[r2SCAN meta-GGA] Ni₄Hf₂ScGe₂Si₂ [Immm]: reflectivity (450 nm) = 49 %, reflectivity (550 nm) = 47 %, reflectivity (633 nm) = 49 %, reflectivity (650 nm) = 50 %